We ran rVV10 on a sheet of PdNb2S4Se2 (C2/m) (1 layer) and found that its DOS within ~0.2 eV of EF is 0.176 states/eV per atom.
We ran HSE03 on a neutral Ti-on-Sc antisite (site 1 of 2) in Sc3TiN4 (Cmmm) (32-atom cell) and found that its DOS within ~0.4 eV of EF is 0.184 states/eV per atom.
When a free-standing 2D crystal of Al₃B₅N₅P₃ (Cm, #8) (2 layers) is calculated with r2SCAN+D3(BJ)-ATM (remark: doubtful: the cell may not be fully relaxed), the electron affinity is 4.07 eV.
When a neutral Se antisite on the W site (Se_{W}) in WSSe (Pnnm, #58) (24-atom cell, from the pure elements) is calculated with r2SCAN+rVV10 (remark: doubtful: it includes the strain energy of another functional's geometry), the ΔEf is 5.87 eV.
We ran optB88-vdW on Ba2Mg4Sn3Sb (P-4m2) (remark: doubtful) and found that its DOS within ~0.4 eV of EF is 0.244 states/eV per atom.
We ran HSE on a neutral Ag vacancy in Ba2SrAg2 (P4/mbm) (30-atom cell) and found that its DOS within ~0.4 eV of EF is 0.674 states/eV per atom.
We ran GGA-PBEsol on ordered Al₁.₅Ga₀.₅Se₃ (Cm, #8) and found that its me* is 0.38 mₑ.
When the (0 1 0) SrBiF₅ surface (C2/c, #15) (8.0 Å film) is calculated with GGA-PBEsol, the electron affinity is 1.67 eV.
We ran LDA on Sc₆O₃N₂ (C2/m, #12) and found that its DOS within ~0.4 eV of EF is 0.363 states/eV per atom.
We ran r²SCAN on Au incorporated on the Zn sublattice (Au_{Zn}) in Sc₄ZrZn (P4/mmm, #123) (1 in 4) and found that its a is 3.254 angstrom, its unit-cell edge length c is 12.88 angstrom, its ⟨d⟩ from the doped site to its 8 NNs is 2.881 angstrom and its volume change per atom is 0.426 %.
We ran HISS+SOC on the (1 0 0) CsRbH₂Cl₄ surface (I422, #97) (3.6 Å film) and found that its electron affinity is 1.32 eV.
When CsK₂Cr₃Te₆ (C2/m, #12) is calculated with PBEsol+DMFT, the largest long-lived d-shell local moment in the paramagnetic state is 3.470 μ_B and the highest instantaneous on-site magnetic moment of the d electrons is 3.656 μ_B.
We ran HSE on a neutral Mo vacancy in Mg2MoPd9 (P4/mmm) (48-atom cell, from the pure elements) (remark: doubtful: it includes the strain energy of another functional's geometry) and found that its ΔEf is 1.34 eV.
We ran rev-vdW-DF2 on a free-standing 2D crystal of Hf₂ZrTi₂S₁₀ (C2/m, #12) (1 layer) (remark: doubtful) and found that its me* is 0.51 mₑ.
When SnGe₆Se₃S₂Te₂ (Imm2, #44) is calculated with PET-OMat-S (machine-learned potential), the V/N is 25.1 Å3/atom.
When Ta incorporated on the Sc sublattice (Ta_{Sc}) in Sc₄Os₇Ge₆ (Im3̄m, #229) (1 in 8) is calculated with SOGGA, the substitution energy is 0.81 eV.
When Li₂AgAsSeS₃ (Cm, #8) is calculated with HSE, the calculated VBM–CBM gap is 2.45 eV.
We ran LDA on the (112̄0) MoZnInF₆ surface (P312, #149) (8.2 Å film) and found that its net magnetic moment μ is 0.33 μB per atom.
We ran GGA-PBEsol on a neutral vacancy on the Mg sublattice (V_{Mg}) (next to 10 Mg and 2 Ni) in Mg₅Ni (P6̄2m, #189) (36-atom cell, Ni-rich) and found that its ΔEf is 0.57 eV.
When the neutral Ti self-interstitial (Tiᵢ) in Zr₂TiGeO₈ (C222, #21) (48-atom cell, from the pure elements) is calculated with r2SCAN+D3(BJ), the ΔEf is 0.48 eV.
We ran r²SCAN on Hf₃Zr₃CN₃ (Cm, #8) and found that its DOS within ~0.4 eV of EF is 0.475 states/eV per atom.
We ran HSE06+D3(BJ) on a sheet of Sn2PtS5Se (Cm) (1 layer) and found that its calculated VBM–CBM gap is 2.35 eV.
We ran r²SCAN on the (1 1 0) TiNbC₂ surface (P4/mmm, #123) (8.8 Å film) and found that its DOS within ~0.2 eV of EF is 0.243 states/eV per atom.
We ran HSE on the (100) surface of MgY2Cu2 (P4/mbm) (3.8 Å film) and found that its work function Φ is 3.00 eV.